| Compound | Case | Method | Remark | Infrared intensity gained (per cell, as that of one line of the same height) [km/mol] |
|---|---|---|---|---|
| α-cristobalite SiO2(101) with 4.9 single silanols per nm² | gain peak (mostly the Si-O stretch of O bonded to Si and Sn) in the infrared difference spectrum (after less before, reacting groups only, field normal to the surface, 20 cm-1 line width) of the step O-SiMe3* + Sn(NMe2)4 → O-Sn(NMe2)3* + SiMe3(NMe2) (earlier: SiMe3(NMe2) binds at O-H and loses NMe2 as HNMe2), 1.6 nm² cell | r2SCAN+rVV10 | not checked against measurements; the product may have lower forms | 230 |